{"formula": "the (123) twin boundary in C54 TiSi2", "case": "with a the shortest axis and c the longest", "xc": "PBEsol + Landauer transport", "remark": "the same calculation in r2SCAN missed its lab check on pure metals' clean boundaries; a lower structure may exist", "areal resistance [fΩ m²]": 2.02, "⟨R⟩, average electron reflection probability [%]": 55.4, "Landauer conductance per unit cross-sectional area [×10¹⁵ S/m²]": 0.2746}
{"formula": "the Σ3 (11 11 -1)/(115)[1-10] asymmetric tilt grain boundary in fcc Al", "xc": "r²SCAN + Landauer transport", "remark": "this method missed its lab check", "areal resistance [fΩ m²]": 0.245, "⟨R⟩ for electrons impinging from the (11 11 -1) grain [%]": 23.6, "⟨R⟩ for electrons impinging from the (115) grain [%]": 27.7, "Landauer conductance per unit cross-sectional area [×10¹⁵ S/m²]": 1.049}
{"formula": "fcc Rh(001)/O/fcc Rh(001) junction with 6.9 O atoms per nm²", "case": "written bottom/top, parallel close-packed rows", "xc": "LAK + Landauer transport", "remark": "the same calculation in r2SCAN missed its lab check on sharp joins of pure metals; an idealized interface; a lower structure may exist", "areal resistance [fΩ m²]": 0.316, "⟨R⟩, average electron reflection probability [%]": 43.2, "Landauer conductance per unit cross-sectional area [×10¹⁵ S/m²]": 1.367}
{"formula": "Σ77 (8-23)[11-2] symmetric tilt grain boundary in bcc W", "xc": "PBEsol with spin–orbit coupling + Landauer transport", "remark": "the same calculation in r2SCAN missed its lab check", "areal resistance [fΩ m²]": 1.73, "⟨R⟩, average electron reflection probability [%]": 58.0, "Landauer conductance per unit cross-sectional area [×10¹⁵ S/m²]": 0.3354}
{"formula": "Al-terminated θ-CuAl2(110) / Si-terminated fluorite CoSi2(111) junction", "case": "listed bottom to top, common cell with 4:7 surface unit cells, peak strain 1.8%, successive crystals' close-packed directions rotated 9°", "xc": "r²SCAN + Landauer transport", "remark": "this method missed its lab check on sharp joins of pure metals; an idealized interface; may not be converged; a lower structure may exist", "areal resistance [fΩ m²]": 2.08, "average reflection probability for electrons incident from the lower CuAl₂ [%]": 66.0, "mean backscattering probability for electrons from the upper CoSi₂ [%]": 62.8, "Landauer conductance per unit cross-sectional area [×10¹⁵ S/m²]": 0.3090}
{"formula": "the C11b WSi2(110) / 15.5 O atoms per nm² / C11b WSi2(110) junction", "case": "listed from the bottom up, close-packed rows parallel", "xc": "PBEsol + Landauer transport", "remark": "the same calculation in r2SCAN missed its lab check on sharp joins of pure metals; an idealized interface; sensitive to the cell, as the crystal has few channels; a lower structure may exist", "areal resistance [fΩ m²]": 68.1, "⟨R⟩, average electron reflection probability [%]": 90.4, "Landauer conductance per unit cross-sectional area [×10¹⁵ S/m²]": 0.01326}
{"formula": "the Σ57 (558)[1-10] symmetric tilt grain boundary in bcc Ta", "xc": "PBEsol + Landauer transport", "remark": "the same calculation in r2SCAN missed its lab check; may depend on the cell's size", "areal resistance [fΩ m²]": 0.550, "⟨R⟩, average electron reflection probability [%]": 49.3, "Landauer conductance per unit cross-sectional area [×10¹⁵ S/m²]": 0.8972}
{"formula": "CsCl-type RuAl(110) / about 5 Å of melt-quenched TaN / CsCl-type RuAl(110) junction", "case": "average of 3 small cells, bottom to top, close-packed directions parallel", "xc": "r²SCAN + Landauer transport", "remark": "this method missed its lab check on sharp joins of pure metals; a learned potential made the glass; the film has reacted with the leads; it has moments that may be an artifact", "areal resistance [fΩ m²]": 3.79}
{"formula": "fcc Rh(111) / 4 atomic planes of CsCl-type RuAl(110) / fcc Rh(111) junction", "case": "bottom to top, 10:5:10 surface-cell matching, strain up to 3.2%, close-packed rows parallel, leads aligned", "xc": "LAK + Landauer transport", "remark": "the same calculation in r2SCAN missed its lab check on sharp joins of pure metals; an idealized interface", "areal resistance [fΩ m²]": 1.96, "⟨R⟩, average electron reflection probability [%]": 81.4, "Landauer conductance per unit cross-sectional area [×10¹⁵ S/m²]": 0.4161}
{"formula": "asymmetrical 25° grain boundary (-2 2 0 5)/(-1 1 0 1) of hcp Ru", "xc": "PBEsol + Landauer transport", "remark": "the same calculation in r2SCAN missed its lab check", "areal resistance [fΩ m²]": 0.645, "⟨R⟩ for electrons impinging from the (-2 2 0 5) grain [%]": 53.5, "⟨R⟩ for electrons impinging from the (-1 1 0 1) grain [%]": 50.3, "Landauer conductance per unit cross-sectional area [×10¹⁵ S/m²]": 0.8046}
{"formula": "bcc Mo(110)/B/bcc Mo(110) junction with 3.6 B atoms per nm²", "case": "written bottom/top, parallel close-packed rows", "xc": "PBEsol + Landauer transport", "remark": "the same calculation in r2SCAN missed its lab check on sharp joins of pure metals; an idealized interface", "areal resistance [fΩ m²]": 0.269, "⟨R⟩, average electron reflection probability [%]": 24.3, "Landauer conductance per unit cross-sectional area [×10¹⁵ S/m²]": 0.9034}
{"formula": "CsCl-structured RuAl(110) on both sides of 7.9 H atoms per square nanometre", "case": "written bottom/top, parallel close-packed rows", "xc": "PBEsol + Landauer transport", "remark": "the same calculation in r2SCAN missed its lab check on sharp joins of pure metals; an idealized interface", "areal resistance [fΩ m²]": 0.236, "⟨R⟩, average electron reflection probability [%]": 24.3, "Landauer conductance per unit cross-sectional area [×10¹⁵ S/m²]": 1.033}